hexagonal CsTi2W7Si18N36 (P-6m2), (0001) facet, slab: large | RPBE | ΔE_O (RPBE): 3.32 eV
cubic WPd12 (Im-3), (110) facet | RPBE | ΔE_O (RPBE): 0.59 eV | ΔE_CO* (RPBE): -1.48 eV | energy of adsorption of O minus that of CO using the Hammer–Hansen–Nørskov revised PBE (RPBE) functional: 2.07 eV
cubic PdSbSe (P2_13), (100) facet | RPBE | ΔE_O (RPBE): 1.61 eV | ΔE_OOH* (RPBE): 3.77 eV | energy of adsorption of O minus that of OOH using the Hammer–Hansen–Nørskov revised PBE (RPBE) functional: -2.15 eV
tetragonal Mg2Cr8Pd9Pt4Ag (P4/mmm), (001) facet | RPBE | ΔE_O (RPBE): 0.39 eV | ΔE_CO* (RPBE): -1.09 eV | energy of adsorption of O minus that of CO using the Hammer–Hansen–Nørskov revised PBE (RPBE) functional: 1.49 eV
YPd5In (Cmmm), (010) surface, slab: large | RPBE | ΔE_O (RPBE): 1.92 eV
tetragonal Ni5AlP (P4/mmm), slab: large | RPBE (remark: +0.05 eV on another face) | ΔE_O (RPBE): -0.17 eV
tetragonal FeGa (P4/mmm), (101) facet, slab: large | RPBE | ΔE_O (RPBE): 0.13 eV
orthorhombic MgV10Cu7 (Amm2), (001) facet | RPBE | ΔE_O (RPBE): -0.29 eV | ΔE_CO* (RPBE): -0.80 eV | energy of adsorption of O minus that of CO using the Hammer–Hansen–Nørskov revised PBE (RPBE) functional: 0.51 eV
CoNi2 (R-3m), (10-11) surface, slab: large | RPBE | ΔE_O (RPBE): 0.11 eV
orthorhombic MgNiHg4 (Cmmm), (010) facet, slab: large | RPBE (remark: relaxed again to a volume 10% larger than its try's) | ΔE_O (RPBE): 1.73 eV | ΔE_OOH* (RPBE): 4.12 eV | energy of adsorption of O minus that of OOH using the Hammer–Hansen–Nørskov revised PBE (RPBE) functional: -2.39 eV
monoclinic Fe3Ga2 (C2/m), (010) facet, slab: large | RPBE | ΔE_O (RPBE): -0.47 eV
orthorhombic FeCo4Ge (Cmme), (001) facet, slab: large | RPBE | ΔE_O (RPBE): 0.77 eV
orthorhombic La2Pd6Si (Immm), (011) facet | RPBE | ΔE_O (RPBE): 0.31 eV | ΔE_CO* (RPBE): -0.54 eV | energy of adsorption of O minus that of CO using the Hammer–Hansen–Nørskov revised PBE (RPBE) functional: 0.85 eV
tetragonal NaAlSi (P4/nmm), (001) facet | RPBE | ΔE_O (RPBE): -0.65 eV
orthorhombic CoNi3 (Cmmm), (110) facet | RPBE | ΔE_O (RPBE): 0.08 eV
Li2PdPtIn (R3m), (0001) surface | RPBE | ΔE_O (RPBE): 0.03 eV | ΔE_CO* (RPBE): -1.26 eV | energy of adsorption of O minus that of CO using the Hammer–Hansen–Nørskov revised PBE (RPBE) functional: 1.29 eV